Simulation summary

According to r2SCAN, Nb4C3P (P63/mmc) has an imaginary part of the dielectric constant due to interband transitions at 0.5 eV of 46, an imaginary part of the dielectric constant due to interband transitions at 0.75 eV of 41, an imaginary part of the dielectric constant due to interband transitions at 1 eV of 47, an imaginary part of the dielectric constant due to interband transitions at 1.25 eV of 46, an imaginary part of the dielectric constant due to interband transitions at 1.5 eV of 39 and an imaginary part of the dielectric constant due to interband transitions at 2 eV of 28.
According to r2SCAN, Sc2Au17 (R-3m) has an EFG tensor eigenvalue V_zz for Sc of 1.27 ×10²¹ V/m², an EFG asymmetry parameter η at the Sc site of 0.00, a magnitude of the Sc quadrupole coupling constant of 6.76 MHz and a highest Sc NQR frequency of 1.45 MHz.
At the r2SCAN level, SrRhSi2 (R-3m) shows a Bader volume averaged over Sr sites of 19.3 Å³, a Bader volume averaged over Rh sites of 23.1 Å³ and a Bader volume averaged over Si sites of 19.0 Å³.
At the r2SCAN level, Y3AsSe2 (P-3m1) shows a Drude plasma energy ħΩ_p of 5.39 eV, an rms band velocity at the Fermi level of 8.20 ×10⁵ m/s, a product of resistivity and mean free path of 14.4 ×10⁻¹⁶ Ω m², a lowest plasma frequency ω_p of 5.32 eV, a largest principal value of ω_p of 5.42 eV and a ρ_0λ along the best axis of 14.2 ×10⁻¹⁶ Ω m².
According to r2SCAN, GdCuAl (P-62m) has an EFG tensor eigenvalue V_zz for Gd of 3.76 ×10²¹ V/m², an EFG asymmetry parameter η at the Gd site of 0.56, a magnitude of the Gd quadrupole coupling constant of 116 MHz, a highest Gd NQR frequency of 60.7 MHz, an EFG tensor eigenvalue V_zz for Al of 0.76 ×10²¹ V/m² and an EFG asymmetry parameter η at the Al site of 0.34.
At the r2SCAN level, Mg4Co7Sb6 (Im-3m) shows a number of electrons in occupied 3d states per Co atom of 8.1, a mean energy of the filled cobalt 3d states measured from the Fermi level of -1.66 eV, a number of electrons in occupied 5s states per Sb atom of 1.7, a mean energy of the filled antimony 5s states measured from the Fermi level of -10.23 eV, a number of electrons in occupied 5p states per Sb atom of 3.9 and a mean energy of the filled antimony 5p states measured from the Fermi level of -4.08 eV.
At the r2SCAN+U+rVV10 shifted to the HSE06 gap level, Fe7Sb10O18Cl8 (P-1) shows a real part of the refractive index at 589 nm with the electric field 34° off the b axis of 2.11, a RI at 589 nm (43° from the c axis) of 2.17 and a RI at 589 nm (50° from the c axis) of 2.20.
At the r2SCAN+rVV10 level, C9H7FeO4 (P-1) shows an elastic stiffness constant C45 of 1.7 GPa, an elastic stiffness constant C46 of -1.9 GPa and an elastic stiffness constant C56 of -2.2 GPa.